Relaxed structures from a DFT study of a free-standing (-111) film of 8 cation layers cut from monoclinic (P21/c) HfO2; with 4 × (O replaced by 2 F) on each face per 44 Å² cell

They can include metastable forms, forms that only their symmetry keeps from distorting, and reference structures, such as a clean host or a free molecule. Many lattices were held, and may come from another functional. Learned potentials proposed many of the starting structures, and made any amorphous part.

A film (16 F, 32 Hf and 56 O atoms), relaxed in r2SCAN+rVV10:
104
Lattice="6.6928 0 0 3.2212 6.5086 0 0 0 41.1" pbc="T T F"
F 3.845 4.256 6.976
F 4.691 1.154 7.749
F 1.882 1.648 7.886
F 5.671 5.594 8.271
F 8.403 4.389 8.45
F 5.635 3.295 8.76
Hf 3.776 4.507 8.821
O 3.42 6.455 9.177
Hf 5.467 1.289 9.49
Hf 2.116 0.772 9.552
F 3.465 2.54 9.634
Hf 6.99 4.43 9.933
O 7.288 6.436 10.046
O 7.369 2.268 10.236
O 5.1 5.105 10.525
F 2.352 4.491 10.789
O 5.185 1.92 11.48
O 2.345 1.064 11.823
O 6.943 4.197 12.045
Hf 7.102 1.977 12.345
O 3.396 6.444 12.445
Hf 5.351 5.572 12.585
Hf 8.824 4.928 12.883
Hf 3.877 1.986 13.026
O 4.048 4.025 12.962
O 7.311 6.328 13.374
O 1.894 2.898 13.578
O 5.806 2.076 13.95
O 5.124 6.024 14.603
O 9.042 5.199 14.971
O 3.621 1.779 15.197
Hf 7.056 6.111 15.504
O 6.876 4.075 15.593
Hf 2.121 3.177 15.76
Hf 5.583 2.521 15.924
O 0.834 1.639 16.109
Hf 3.851 6.118 16.194
O 4.085 3.937 16.491
O 5.35 0.511 16.707
O 5.782 6.197 17.09
O 1.913 3.649 17.741
O 5.821 2.818 18.116
O 3.612 5.906 18.339
Hf 3.853 3.723 18.634
O 3.645 1.692 18.726
Hf 5.588 0.812 18.894
Hf 2.357 0.142 19.074
O 7.522 5.768 19.234
Hf 7.318 3.737 19.326
O 0.863 1.556 19.63
O 5.348 4.643 19.848
O 2.567 3.812 20.223
O 5.38 1.269 20.876
O 2.599 0.438 21.251
O 7.084 3.525 21.469
Hf 7.322 1.344 21.773
O 3.647 5.821 21.866
Hf 5.59 4.938 22.025
Hf 2.36 4.269 22.206
O 4.303 3.389 22.374
Hf 4.095 1.357 22.465
O 7.556 5.684 22.761
O 2.126 2.263 22.984
O 6.035 1.432 23.359
O 5.387 5.394 24.009
O 2.597 4.571 24.392
O 3.862 1.144 24.609
Hf 7.317 5.472 24.905
O 7.112 3.442 24.99
Hf 2.364 2.56 25.175
Hf 5.826 1.905 25.339
O 1.071 1.007 25.507
Hf 4.112 5.479 25.595
O 4.326 3.302 25.903
O 8.819 6.391 26.128
O 6.044 5.566 26.497
O 2.141 3.006 27.149
O 6.053 2.184 27.521
O 3.857 5.262 27.725
O 3.899 1.057 28.137
Hf 4.07 3.095 28.073
Hf 5.816 0.154 28.216
Hf 5.817 6.019 28.514
O 7.772 5.147 28.655
Hf 7.538 3.105 28.755
O 1.004 0.885 29.054
O 5.602 4.017 29.276
O 2.762 3.162 29.619
F 5.595 0.591 30.311
O 6.069 6.485 30.574
O 7.271 2.814 30.863
O 3.88 5.155 31.054
Hf 0.957 0.652 31.166
F 4.482 2.542 31.466
Hf 5.831 4.311 31.547
Hf 2.48 3.793 31.61
O 7.748 5.136 31.921
Hf 4.171 0.575 32.279
F 2.312 1.787 32.339
F 6.237 0.694 32.65
F 5.498 5.997 32.828
F 6.064 3.434 33.213
F 3.253 3.927 33.351
F 4.103 0.826 34.124

A film (16 F, 32 Hf and 56 O atoms), relaxed in r2SCAN+rVV10:
104
Lattice="6.6928 0 0 3.2212 6.5086 0 0 0 41.2" pbc="T T F"
F 3.7 4.134 7.005
F 4.989 0.899 7.38
F 7.447 1.585 8.149
F 5.186 5.847 8.305
F 8.291 4.299 8.388
Hf 3.69 4.323 8.863
Hf 5.367 1.439 9.134
O 5.55 3.468 9.096
O 3.378 2.307 9.199
F 3.117 6.288 9.518
Hf 2.054 0.925 9.596
O 7.195 6.445 9.904
Hf 7.106 4.431 9.99
O 7.25 2.138 10.444
F 5.014 5.343 10.671
O 2.316 4.322 10.855
F 5.058 1.842 11.532
O 2.361 1.066 11.933
O 6.789 4.187 12.129
Hf 7.127 1.984 12.444
O 3.393 6.476 12.593
Hf 8.826 4.894 12.764
Hf 5.348 5.599 12.769
O 4.053 4.011 13.008
Hf 3.792 1.996 13.181
O 7.32 6.326 13.45
O 1.875 2.909 13.656
O 5.746 2.116 13.988
O 5.148 6.009 14.718
O 9.052 5.191 15.077
O 3.597 1.778 15.275
Hf 7.102 6.093 15.583
O 6.871 4.074 15.693
Hf 2.117 3.21 15.848
Hf 5.588 2.519 15.991
O 0.826 1.636 16.135
Hf 3.845 6.115 16.285
O 4.096 3.927 16.578
O 5.351 0.526 16.793
O 5.797 6.206 17.171
O 1.92 3.631 17.827
O 5.834 2.812 18.195
O 3.616 5.901 18.415
Hf 3.866 3.715 18.717
O 3.658 1.69 18.824
Hf 5.597 0.811 18.98
Hf 2.371 0.135 19.148
O 7.534 5.761 19.31
Hf 7.326 3.73 19.412
O 0.875 1.548 19.711
O 5.358 4.638 19.929
O 2.577 3.811 20.304
O 5.394 1.26 20.961
O 2.612 0.43 21.334
O 7.094 3.517 21.55
Hf 7.336 1.335 21.854
O 3.659 5.813 21.948
Hf 5.602 4.932 22.106
Hf 2.372 4.261 22.286
Hf 4.106 1.35 22.546
O 4.315 3.381 22.452
O 7.569 5.675 22.841
O 2.139 2.256 23.064
O 6.048 1.423 23.439
O 5.4 5.385 24.089
O 2.61 4.563 24.472
O 3.875 1.135 24.688
Hf 7.331 5.463 24.984
O 7.126 3.434 25.068
Hf 2.378 2.552 25.254
Hf 5.839 1.896 25.418
O 1.085 0.998 25.586
Hf 4.125 5.47 25.674
O 4.34 3.294 25.98
O 8.832 6.383 26.206
O 6.058 5.556 26.575
O 2.154 3 27.227
O 6.066 2.176 27.599
O 3.871 5.254 27.803
Hf 4.085 3.088 28.15
O 3.912 1.049 28.212
Hf 5.829 0.146 28.293
Hf 5.831 6.01 28.59
O 7.787 5.139 28.733
Hf 7.551 3.097 28.831
O 1.019 0.878 29.13
O 5.616 4.009 29.352
O 2.776 3.152 29.695
F 5.609 0.583 30.387
O 6.086 6.478 30.649
O 7.285 2.808 30.939
O 3.894 5.149 31.123
Hf 0.973 0.645 31.241
F 4.501 2.534 31.537
Hf 5.844 4.302 31.626
Hf 2.495 3.788 31.682
O 7.762 5.128 32.003
Hf 4.187 0.568 32.35
F 2.33 1.782 32.41
F 6.253 0.686 32.724
F 5.507 5.992 32.9
F 6.08 3.427 33.294
F 3.285 3.921 33.417
F 4.115 0.822 34.195

A film (16 F, 32 Hf and 56 O atoms), relaxed in r2SCAN+rVV10:
104
Lattice="6.6928 0 0 3.2212 6.5086 0 0 0 41.2" pbc="T T F"
F 3.839 4.262 7.005
F 4.687 1.162 7.778
F 1.877 1.656 7.916
F 5.664 5.601 8.3
F 8.398 4.395 8.48
F 5.631 3.302 8.79
Hf 3.771 4.514 8.85
O 3.415 6.461 9.208
Hf 5.462 1.296 9.519
Hf 2.111 0.777 9.582
F 3.461 2.547 9.664
Hf 6.986 4.436 9.964
O 7.283 6.442 10.074
O 7.364 2.274 10.267
O 5.095 5.111 10.555
F 2.347 4.499 10.819
O 5.18 1.923 11.511
O 2.34 1.069 11.853
O 6.939 4.201 12.076
Hf 7.097 1.981 12.375
O 3.391 6.448 12.478
Hf 5.346 5.576 12.616
Hf 8.82 4.931 12.915
O 4.043 4.028 12.99
Hf 3.872 1.99 13.057
O 7.306 6.331 13.405
O 1.889 2.901 13.609
O 5.801 2.082 13.98
O 5.12 6.022 14.634
O 9.037 5.2 15.003
O 3.616 1.78 15.227
Hf 7.051 6.113 15.535
O 6.871 4.076 15.629
Hf 2.116 3.178 15.792
Hf 5.578 2.522 15.956
O 0.829 1.639 16.137
Hf 3.847 6.118 16.226
O 4.08 3.937 16.524
O 5.346 0.511 16.739
O 5.776 6.2 17.122
O 1.908 3.642 17.774
O 5.816 2.814 18.148
O 3.608 5.902 18.371
Hf 3.847 3.72 18.668
O 3.641 1.689 18.764
Hf 5.583 0.808 18.926
Hf 2.353 0.138 19.107
O 7.517 5.763 19.262
Hf 7.314 3.732 19.36
O 0.859 1.551 19.664
O 5.343 4.638 19.882
O 2.562 3.811 20.257
O 5.376 1.257 20.91
O 2.595 0.429 21.285
O 7.079 3.516 21.503
Hf 7.317 1.335 21.806
O 3.643 5.813 21.905
Hf 5.585 4.929 22.06
Hf 2.355 4.26 22.242
O 4.298 3.379 22.406
Hf 4.091 1.347 22.499
O 7.551 5.673 22.797
O 2.122 2.253 23.017
O 6.03 1.425 23.391
O 5.383 5.378 24.047
O 2.592 4.56 24.429
O 3.859 1.129 24.643
Hf 7.31 5.458 24.944
O 7.109 3.429 25.024
Hf 2.362 2.546 25.207
Hf 5.823 1.892 25.372
O 1.067 0.992 25.539
Hf 4.111 5.463 25.635
O 4.323 3.288 25.932
O 8.815 6.378 26.163
O 6.04 5.549 26.542
O 2.137 2.991 27.179
O 6.048 2.174 27.558
O 3.854 5.241 27.765
Hf 4.069 3.08 28.106
Hf 5.803 0.141 28.239
O 3.886 1.039 28.171
Hf 5.815 6 28.571
O 7.762 5.135 28.694
Hf 7.546 3.096 28.79
O 0.98 0.852 29.085
O 5.594 3.993 29.342
O 2.766 3.151 29.639
F 5.567 0.609 30.333
O 6.024 6.494 30.642
O 7.307 2.79 30.885
Hf 0.898 0.595 31.182
O 3.841 5.107 31.21
Hf 5.734 4.125 31.614
Hf 2.538 3.6 31.711
F 7.829 5.165 31.72
O 4.374 2.588 31.769
Hf 4.129 0.64 32.349
F 2.155 1.639 32.518
F 6.185 0.609 32.689
F 5.722 5.776 32.919
F 6.516 3.394 33.207
F 2.777 4.084 33.538
F 4.083 0.881 34.195

A film (16 F, 32 Hf and 56 O atoms), relaxed in r2SCAN+rVV10:
104
Lattice="6.6928 0 0 3.2212 6.5086 0 0 0 41.1" pbc="T T F"
F 3.723 4.38 7.008
F 1.59 1.875 7.812
F 4.036 1.072 8.134
F 5.662 5.694 8.233
F 8.325 4.54 8.483
O 5.488 3.324 8.847
Hf 3.758 4.571 8.869
O 0.153 0.077 9.085
Hf 2.095 0.905 9.364
Hf 5.451 1.446 9.506
F 3.272 2.652 9.78
Hf 6.876 4.334 9.872
F 7.296 6.436 10.201
O 7.362 2.307 10.251
O 5.098 5.3 10.494
F 2.319 4.655 10.779
O 5.18 1.859 11.465
O 2.343 1.11 11.833
O 6.897 4.2 12.013
Hf 7.112 1.993 12.356
O 3.391 6.481 12.51
Hf 5.341 5.616 12.559
O 4.029 4.039 12.867
Hf 8.805 4.947 12.857
Hf 3.853 2.016 13.029
O 7.303 6.342 13.361
O 1.88 2.935 13.582
O 5.788 2.138 13.935
O 5.125 6.005 14.6
O 9.038 5.207 14.964
O 3.609 1.794 15.178
Hf 7.049 6.118 15.493
O 6.874 4.089 15.622
Hf 2.113 3.196 15.764
Hf 5.577 2.531 15.919
O 0.825 1.646 16.076
Hf 3.847 6.127 16.184
O 4.079 3.943 16.492
O 5.343 0.525 16.699
O 5.776 6.225 17.082
O 1.912 3.636 17.747
O 5.819 2.82 18.116
O 3.608 5.909 18.33
Hf 3.85 3.726 18.636
O 3.644 1.697 18.739
Hf 5.584 0.815 18.891
Hf 2.355 0.143 19.07
O 7.517 5.767 19.215
Hf 7.315 3.738 19.329
O 0.862 1.555 19.631
O 5.344 4.646 19.848
O 2.563 3.826 20.224
O 5.381 1.25 20.877
O 2.599 0.43 21.253
O 7.081 3.521 21.47
Hf 7.322 1.338 21.771
O 3.648 5.817 21.885
Hf 5.589 4.933 22.031
Hf 2.359 4.261 22.211
O 4.299 3.379 22.361
Hf 4.094 1.35 22.465
O 7.557 5.675 22.77
O 2.125 2.256 22.985
O 6.032 1.44 23.354
O 5.389 5.359 24.019
O 2.6 4.551 24.402
O 3.864 1.133 24.609
Hf 7.317 5.458 24.916
O 7.118 3.43 25.025
Hf 2.366 2.545 25.181
Hf 5.83 1.88 25.337
O 1.069 0.987 25.479
Hf 4.115 5.466 25.608
O 4.334 3.282 25.923
O 8.819 6.377 26.136
O 6.039 5.579 26.5
O 2.155 2.938 27.166
O 6.063 2.141 27.519
O 3.861 5.242 27.74
Hf 4.09 3.059 28.072
Hf 5.83 0.129 28.243
O 3.914 1.037 28.233
Hf 5.823 5.969 28.542
O 7.773 5.104 28.591
Hf 7.524 3.083 28.745
O 1.046 0.876 29.088
O 5.6 3.966 29.267
O 2.763 3.217 29.635
F 5.623 0.421 30.322
O 6.066 6.284 30.607
O 7.274 2.768 30.85
F 3.868 5.148 30.899
Hf 1.067 0.742 31.229
F 4.67 2.424 31.32
Hf 2.492 3.63 31.594
Hf 5.848 4.171 31.736
O 7.79 4.998 32.015
Hf 4.185 0.505 32.231
O 2.455 1.751 32.253
F 6.311 0.536 32.617
F 5.502 5.89 32.867
F 3.907 4.003 32.966
F 6.353 3.2 33.288
F 4.221 0.696 34.092

A film (16 F, 32 Hf and 56 O atoms), relaxed in r2SCAN+rVV10:
104
Lattice="6.6928 0 0 3.2212 6.5086 0 0 0 41.1" pbc="T T F"
F 3.731 4.383 6.998
F 1.597 1.886 7.808
F 4.043 1.078 8.126
F 5.667 5.702 8.218
F 8.335 4.548 8.475
O 5.499 3.33 8.834
Hf 3.769 4.577 8.859
O 0.163 0.083 9.077
Hf 2.106 0.91 9.355
Hf 5.461 1.452 9.495
F 3.284 2.658 9.771
Hf 6.887 4.338 9.861
O 7.373 2.313 10.242
F 7.306 6.44 10.189
O 5.109 5.304 10.482
F 2.33 4.659 10.769
O 5.19 1.863 11.454
O 2.353 1.113 11.821
O 6.907 4.204 12.003
Hf 7.122 1.997 12.344
Hf 5.351 5.619 12.548
O 3.402 6.485 12.499
Hf 8.816 4.951 12.847
O 4.039 4.042 12.857
Hf 3.863 2.02 13.017
O 7.313 6.346 13.35
O 1.891 2.939 13.57
O 5.798 2.141 13.923
O 5.136 6.008 14.589
O 9.048 5.21 14.953
O 3.619 1.796 15.166
Hf 7.059 6.121 15.482
O 6.884 4.092 15.61
Hf 2.123 3.198 15.751
Hf 5.587 2.534 15.907
O 0.835 1.648 16.063
Hf 3.858 6.129 16.173
O 4.089 3.945 16.479
O 5.353 0.527 16.687
O 5.786 6.228 17.071
O 1.921 3.637 17.734
O 5.828 2.821 18.103
O 3.617 5.91 18.318
Hf 3.859 3.727 18.622
O 3.654 1.698 18.727
Hf 5.594 0.815 18.878
Hf 2.364 0.145 19.058
O 7.527 5.768 19.205
Hf 7.324 3.738 19.316
O 0.871 1.556 19.619
O 5.354 4.647 19.835
O 2.572 3.824 20.21
O 5.39 1.253 20.865
O 2.607 0.433 21.239
O 7.09 3.52 21.457
Hf 7.329 1.338 21.762
O 3.655 5.817 21.866
Hf 5.597 4.934 22.013
Hf 2.368 4.262 22.196
O 4.309 3.381 22.35
Hf 4.104 1.35 22.452
O 7.564 5.675 22.75
O 2.135 2.256 22.974
O 6.042 1.436 23.347
O 5.395 5.371 24
O 2.605 4.557 24.383
O 3.871 1.129 24.594
Hf 7.324 5.458 24.894
O 7.13 3.429 24.995
Hf 2.379 2.542 25.163
Hf 5.834 1.896 25.332
O 1.082 0.99 25.497
Hf 4.122 5.458 25.589
O 4.333 3.285 25.897
O 8.825 6.383 26.115
O 6.047 5.544 26.482
O 2.169 2.97 27.147
O 6.055 2.176 27.517
O 3.861 5.234 27.724
Hf 4.065 3.071 28.104
Hf 5.821 0.151 28.195
O 3.889 1.037 28.154
Hf 5.819 5.985 28.504
O 7.775 5.13 28.599
Hf 7.575 3.106 28.722
O 1.03 0.855 29.018
O 5.597 3.983 29.304
O 2.782 3.182 29.674
F 5.564 0.673 30.246
O 5.981 6.276 30.595
O 7.273 2.745 30.757
Hf 0.959 0.71 31.14
F 3.822 5.117 31.103
Hf 5.858 4.109 31.518
F 7.961 5.214 31.508
O 4.489 2.688 31.83
Hf 2.464 3.505 31.853
Hf 4.114 0.647 32.241
O 2.278 1.577 32.345
F 6.243 0.62 32.577
F 5.759 5.584 32.898
F 7.168 3.493 32.97
F 3.032 4.349 33.456
F 4.212 0.654 34.102
